When BBO (BaB₂O₄) in C2/c, No. 15 is calculated with DFT-r2SCAN, the calculated density is 3.75 g/cm³, the ΔE vs. competing phases is 12 meV atom⁻¹ and the cohesive energy (E_coh) is 6.56 eV per atom. In the lab, BaB2O4 (β, R3c) shows a density of 3.849 g/cm³.
When Mg7H12F2 in P2/m is calculated with HSE06, of the electrons alone, at long wavelengths, the birefringence magnitude is 0.038 and the refractive index (RI) is 1.819.
We ran DFT-r2SCAN on TlSeH in Cmc21 and found that its electron effective mass is 0.40 m₀.
When Os₂AlSi (osmium aluminum silicide) in P4/mmm, No. 123 is calculated with DFT-r2SCAN, the absorption length at 30.4 nm (TDDFT) is 27.7 nm, the absorption length at 58.4 nm (TDDFT) is 6.6 nm, the reflectance at a wavelength of 30.4 nm from time-dependent density functional theory is 1.12 % and the reflectance at a wavelength of 58.4 nm from time-dependent density functional theory is 37.6 %.
We ran r2SCAN+D4 on GeIBr in Pmmn and found that its net magnetic moment μ is 0.0 μ_B/atom.
When intermetallic TbNiAl in P6̄2m, No. 189 is calculated with DFT-PBEsol, the mean linear thermal expansion coefficient at room temperature (full QHA, PBEsol) is 13.1 ppm/K and the proportion of the positive thermal expansion contribution cancelled by negative-Grüneisen phonons at room temperature in PBEsol is 0.0 %.
We ran r2SCAN with independent particles and HSE06's gap, at 589 nm on MoKSbO₆ in Ima2, No. 46 and found that its birefringence at 589 nm (if below the direct band gap) is 0.048 and its index of refraction at λ = 589 nm (if hν is below the direct bandgap) is 2.01.
When marcasite-type iron diselenide in Pnnm, No. 58 (temperature: 600, doping: 21) is calculated with r2SCAN with spin-orbit coupling, the peak thermoelectric power factor (PF) for electrons at 600 K with a constant relaxation time of 10 fs is 75.0 μW/(cm K²), the maximum n-type power factor along the best axis at 600 K (τ = 10 fs) is 86.8 μW/(cm K²), the m*_cond (p = 10²¹ cm⁻³, T = 600 K) is 1.79 m₀, the maximum p-type power factor at 600 K (τ = 10 fs) is 36.1 μW/(cm K²) and the peak thermoelectric power factor (PF) for holes along the most favourable axis at 600 K with a constant relaxation time of 10 fs is 39.9 μW/(cm K²).
We ran DFT-r2SCAN on SrCu4As2 in R-3m and found that its flat-surface absorptance averaged over the solar spectrum is 56 %, its plasmonic quality factor −ε1/ε2 at 555 nm is 0.00, its reflectivity R(λ = 555 nm) is 49 %, its light transmittance τv of a layer of thickness 10 nm under daylight illumination is 25 %, its reflectance contrast between polarisations at 555 nm is 3 points and its second-largest principal plasma energy ħω_p as a fraction of the largest is 1.
We ran DFT-PBEsol on LaB₂C₂ in P4/mbm, No. 127 and found that its PBEsol (∂P/∂T)_V at room temperature is 2.41 MPa/K and its PBEsol magnitude of the mean linear thermal expansivity at room temperature is 5.2 ppm/K.
When intermetallic Li₂Cd₂In in R3̄m, No. 166 is calculated with DFT-r2SCAN, the ΔHf is -0.3 eV per atom.
We ran r2SCAN+rVV10 on CaY₂Te₃ (calcium yttrium telluride) in P6₃/mmc, No. 194 and found that its net magnetic moment μ is 0.0 μ_B/atom.
We ran r2SCAN+rVV10 on TlIBr₂ in R3̄m, No. 166 (remark: without LO-TO splitting) and found that its highest phonon wavenumber at q = 0 (without LO–TO splitting) is 166 cm⁻¹.
When SrPbO3 in R3c is calculated with DFT-r2SCAN, the net magnetic moment μ is 0.0 μ_B/atom.
When intermetallic CaGaSn in Pnma, No. 62 is calculated with DFT-r2SCAN, the calculated density is 5.07 g/cm³, the ΔE vs. competing phases is 84 meV atom⁻¹, the cohesive energy (E_coh) is 3.24 eV per atom and the total density of states (TDOS) at EF is 0.38 per eV per atom.
We ran DFT-r2SCAN on BaIr₂Si₂ (barium iridium silicide) in I4/mmm, No. 139 (wavelength: 633, thickness: 10) and found that its lowest of the three principal plasma energies is 2.89 eV, its second-largest principal plasma energy ħω_p as a fraction of the largest is 0.69, its reflectivity R(λ = 633 nm) is 50 %, its plasmonic quality factor −ε1/ε2 at 633 nm is 0.00, its lightness in CIE L*a*b* colour space is 71 and its a* is 6.
When PtPb4 in P4/nbm is calculated with isotropic Eliashberg theory in r2SCAN, the r2SCAN superconducting transition temperature from isotropic Eliashberg theory is 3.5 K. When PtPb4 (P4/nbm) is measured, the superconducting temperature is 2.8 K (tetragonal, related to C16).
We ran DFT-r2SCAN on Tb3As2S in Immm and found that its volume per atom is 24 Å³ per atom.
When ordered CsI₁.₅Br₀.₅ in C2/m, No. 12 is calculated with G0W0 with spin-orbit coupling, the calculated E_gap is 3.5 eV.
When Lu₃Ni₄Ir₂B₃ (lutetium nickel iridium boride) in C222, No. 21 is calculated with DFT-r2SCAN, the volume per atom is 14 Å³ per atom.
We ran DFT-r2SCAN on intermetallic Mg₅Pd in P4/mmm, No. 123 and found that its calculated density is 3.15 g/cm³, its ΔE vs. competing phases is 39 meV atom⁻¹, its cohesive energy (E_coh) is 2.36 eV per atom and its total density of states (TDOS) at EF is 0.29 per eV per atom.
When strontium zinc oxide (SrZnO₂) in I4̄2d, No. 122 is calculated with DFT-r2SCAN, the electron effective mass is 0.37 m₀.
When Bi₂SeCl in R3̄m, No. 166 is calculated with a constant relaxation time in r2SCAN with spin-orbit coupling, the undoped Seebeck coefficient at room temperature is 33 uV/K, the S (n-type, 10²⁰ cm⁻³, 300 K, constant τ) is -70 uV/K and the S (p-type, 10²⁰ cm⁻³, 300 K, constant τ) is 101 uV/K.
When dicalcium ruthenate (Ca₂RuO₄) in Cmce, No. 64 is calculated with DFT-r2SCAN (remark: the magnetic order is undecided), the net magnetic moment μ is 0.3 μ_B/atom.